Simulation summary

1. neptunium rhodium silicide NpRh2Si2 (I4/mmm, no. 139): PBEsol+SOC electronic density of states near the Fermi level (within about 0.2 eV) 1.447 states/eV per atom, maximum local spin moment 3.056 μ_B, largest magnitude of the atomic orbital moment μL 3.174 μ_B